LDA predicts that C6H9TlF3NO in P21/c (remark: doubtful) has a hole eff. mass (directional harmonic avg.) of 6.625 mₑ.

r²SCAN gives orthorhombic Sr2Ge a hole eff. mass (directional harmonic avg.) of 0.322 mₑ.

HSE06 predicts that Zn2MnPN4 in Amm2 has a hole eff. mass (directional harmonic avg.) of 0.597 mₑ and a highest spin magnetic moment among all atomic sites of 3.577 Bohr magnetons.

WC gives BaCaBiBr in R-3m a hole eff. mass (directional harmonic avg.) of 1.331 mₑ.

LDA gives Zn2HgSe3 in P1 (on the lattice of Zn2HgS3) a hole eff. mass (directional harmonic avg.) of 0.564 mₑ.

LDA gives NaCdI3 in R-3 (remark: doubtful) a hole eff. mass (directional harmonic avg.) of 0.878 mₑ.

r²SCAN predicts that Mg2SrUO6 in R-3 (remark: doubtful) has a hole eff. mass (directional harmonic avg.) of 3.003 mₑ.

vdW-DF3-opt1 predicts that CsCdCoH6 in P312 (3 GPa) (remark: doubtful) has a hole eff. mass (directional harmonic avg.) of 8.305 mₑ.

TPSS predicts that VNbO5 in P4/nmm has a hole eff. mass (directional harmonic avg.) of 2.637 mₑ and a median energy of optical transitions of 5.879 eV.

BEEF-vdW predicts that GaAlPAs in P3m1 (+3% biaxial strain in the (0001) plane) has a hole eff. mass (directional harmonic avg.) of 0.163 mₑ, an E_strained − E_unstrained of 19.72 meV/atom and a direction-averaged in-plane stress σip (positive for tension) of 4.557 GPa.

GLLB-SC predicts that Mg4WTe3O16 in C2 (-3% biaxial strain in the (001) plane) (remark: doubtful) has a hole eff. mass (directional harmonic avg.) of 5.145 mₑ.

r²SCAN predicts that Sr4Zr3O10 in I4/mmm (+2% uniaxial strain parallel to [100]) has a hole eff. mass (directional harmonic avg.) of 1.462 mₑ, an E_strained − E_unstrained of 4.584 meV/atom and a uniaxial stress σ (positive in tension) of 5.006 GPa.

HSE06+D3 gives O1-NiO2 (+1.12% shear, axes [11-20] and [1-100]) (remark: doubtful) a hole eff. mass (directional harmonic avg.) of 1.883 mₑ.

SCAN+rVV10 predicts that HgHfN2 in P3m1 has a hole eff. mass (directional harmonic avg.) of 0.269 mₑ.

r²SCAN+D3(BJ) gives C5H7F2N5 in Pnma a hole eff. mass (directional harmonic avg.) of 2.733 mₑ.

SCAN gives Cs2Au2HfSe4 in C222 a hole eff. mass (directional harmonic avg.) of 0.631 mₑ.

rev-vdW-DF2 predicts that cinnabar (HgS) in P3221 (+4.5% shear strain between [1-100] and [11-20]) has a hole eff. mass (directional harmonic avg.) of 0.922 mₑ, an E_strained − E_unstrained of 2.228 meV/atom and a tangential stress of 0.655 GPa.

PBEsol predicts that Hg2Mg4S3Se3 in P3m1 has a hole eff. mass (directional harmonic avg.) of 0.312 mₑ.

r²SCAN gives Ba2Lu2O5 in Ima2 (remark: doubtful) a hole eff. mass (directional harmonic avg.) of 0.898 mₑ.

r²SCAN+D3(BJ) gives CI3F in Pnma (remark: doubtful) a hole eff. mass (directional harmonic avg.) of 1.402 mₑ.

vdW-DF gives Tl4C2SeS5 in C2 (remark: doubtful) a hole eff. mass (directional harmonic avg.) of 1.431 mₑ.

vdW-DF-cx gives 2H-YCuO2 ((0001) biaxial strain, ε = -1.5%) (remark: doubtful) a hole eff. mass (directional harmonic avg.) of 6.197 mₑ.

AM05 predicts that MgAg2TiSe4 in I-4 has a hole eff. mass (directional harmonic avg.) of 0.919 mₑ.

rVV10 predicts that C6H12N2Te4Sn in C2/c (remark: doubtful) has a hole eff. mass (directional harmonic avg.) of 0.836 mₑ.